| compound | symmetry | case | theory | remark | N(E) within ~0.4 eV of EF [states/eV per atom] |
|---|---|---|---|---|---|
| monoclinic As8Te3 | C2/m, No. 12 | neutral As vacancy defect (site 3 of 4), 33-atom cell | LDA | - | 0.336 |
| monoclinic SnTe2 | C2/m, No. 12 | substitutional Sb impurity at the Te site, 1 in 16 | HSE03 | - | 0.534 |
| hexagonal Y10Ga3As3 | P-62m, No. 189 | neutral As vacancy defect, 32-atom cell | HSE06 | - | 0.515 |
| triclinic YZr4O9 | P1, No. 1 | substitutional S impurity at the O site (site 4 of 9), 11.1% S | SCAN+rVV10 | - | 0.257 |
| tetragonal HfV2WN2 | P4mm, No. 99 | substitutional P impurity at the N site (next to 4 Hf, 1 V and 1 W), 25% P | rSCAN | - | 0.602 |
| Hf4MoGe3 | C2/c | Si substituting for Ge (next to 2 Ge and 8 Hf), 1 in 12 | HSE06 | - | 0.361 |
| trigonal HfPtSe2Te2 | P-3m1, No. 164 | substitutional I impurity at the Te site, 1 in 8 | vdW-DF2 | - | 0.330 |
| hexagonal Ca2PtAl3 | P63/mmc, No. 194 | neutral Al on the Pt site, 36-atom cell | r2SCAN+SOC | - | 0.322 |
| hexagonal Ag2Al | P-62m, No. 189 | neutral Al on the Ag site (12-fold site), 27-atom cell | r²SCAN | doubtful | 0.281 |
| tetragonal TaW2 | I4/mmm, No. 139 | substitutional Mo impurity at the W site, 1 in 18 | HSE06 | - | 0.376 |
| tetragonal Ni4Cu3Zn | I4/mmm, No. 139 | - | PBEsol | - | 1.343 |
| TiHf2NbO8 | Pmm2 | neutral O vacancy (site 6 of 8), 24-atom cell | optB88-vdW | - | 0.251 |
| rhombohedral PtPd3Al3Si | R3, No. 146 | substitutional Ag impurity at the Pt site, 1 in 4 | rMS-RPBEl | - | 0.268 |
| monoclinic Y3NiTe | P21/m, No. 11 | - | r²SCAN | - | 0.850 |
| WSnS2Se2 | P-6m2 | Pb substituting for Sn, 1 in 4 | optB88-vdW | - | 0.406 |
| Yb4Bi3 | I-43d | - | HISS | - | 0.511 |